compound  space group  functional  remark  formation energy from the elements [eV/atom]
La2Co4ZnGe3  P-4m2  TPSS  doubtful: it includes the strain energy of another functional's geometry  -0.45
SnPb3STe3  Pmm2  r²SCAN  -  -0.47